Computed values

[PBE+D3(BJ)] SnGeSe₄ (P2/m), isolated sheet, 1-layer-thick film: energy of cleavage = 0.38 J m⁻²
[DFT-LDA] SnSiGe₂ (P4̄m2): density ρ = 5.042 g/cm^3, average nearest-neighbor distance = 2.463 Å, Si–neighbour distance averaged over the 4 closest atoms = 2.424 Å, Sn–neighbour distance averaged over the 4 closest atoms = 2.580 Å
[HSE06 hybrid DFT] La₂AlGaSe₆ (lanthanum aluminum gallium selenide) (R3) (remark: doubtful: it includes the strain energy of another functional's geometry): excess enthalpy over a mechanical mixture of R3c LaGaSe₃ and R3c LaAlSe₃ = -0.080 meV per atom
[HSE06 hybrid DFT] SnO₂ (tin oxide), (001) slab, thickness ~8 Å, Ge replacing the outermost Sn atoms: valence band maximum below the vacuum level = 8.66 eV
[DFT (PBE)] GeSb₂Te₄ (R3̄m) (remark: doubtful: it includes the strain energy of another functional's geometry): E_form = 0.02 eV/atom; vs experiment: formation enthalpy -79.14 kJ/mol (layered tetradymite-like, 298 K, silver-saturated, extrapolated from 455-505 K, EMF of galvanic cells)
[r2SCAN meta-GGA] HfSnGeSiO₈ (C2) (remark: doubtful: it includes the strain energy of another functional's geometry): E_form = -2.44 eV/atom
[r2SCAN meta-GGA] Bi₂Se₃ (bismuth selenide) (Pnma), (010) surface plane, t_film = 8.2 Å: valence band maximum below the vacuum level = 5.71 eV
[MACE-MPA-0 (machine-learned potential)] MgSiO₃ (R32), neutral magnesium vacancy (VMg), 40-atom host supercell, chemical potentials taken from the elemental phases: formation energy E_f = 6.81 eV
[RPBE] In₂PSb(112̄0) (P3m1), t_film = 6.6 Å: valence band maximum below the vacuum level = 4.79 eV
[DFT (PBEsol)] D022 TaAl3 (I4/mmm), (100) surface, 15.3 Å film: DOS within ~0.2 eV of E_F = 0.328 states/eV per atom
[DFT (PBEsol)] intermetallic Ni₂MnGa(100) (I4/mmm), t_film = 5.6 Å: surface formation energy = 2.10 J m⁻²
[DFT (PBE)] intermetallic BaCu (P6₃/mmc): length of lattice vector a = 4.470 Å, c-axis lattice parameter = 16.70 Å; vs experiment: a = 4.499, c = 16.25 Å
[HSE06@PBE] Ga₂AlAs₃ (gallium aluminum arsenide) (P3m1), (112̄0) surface plane, t_film = 6.1 Å: calculated minimum direct energy gap = 1.277 eV
[DFT (PBEsol)] Zn₄S₃Se(010) (Cm), t_film = 3.8 Å: EA = 3.16 eV
[PET-MAD-S 1.6+D3(BJ) (machine-learned potential)] LiBeAs (lithium beryllium arsenide) (P4/nmm), (100) surface plane, t_film = 7.5 Å: surface formation energy = 0.92 J m⁻²
[PBEsol+D3] AuGa2 (Fm-3m), (111) surface, 3.5 Å film: workfunction = 4.31 eV